Simulation summary

Compound & Space group & Method & Remark & ΔH_mix relative to Cd₃ZnS₄ (Pmm2) and Cd₃ZnTe₄ (Pmm2) [meV/atom] \\
\hline
Cd₃S₃TeZn & Pmm2 & rSCAN & doubtful: it includes the strain energy of another functional's geometry & 23.27 \\